First-principles data

gaseous NbCl5(CO)⁻, doublet, anion of: carbonylpentachloroniobium by ωB97X-D3(BJ) -> largest ∠Cl–Nb–Cl 176 degrees